Simulation summary

Formula & Space group & Method & Remark & Formation energy from the elements [eV atom⁻¹] \\
\hline
Ru₂Mn & P3̄m1, No. 164 & RPA@PBEsol & not the ground state; doubtful: it includes the strain energy of another functional's geometry & 0.24 \\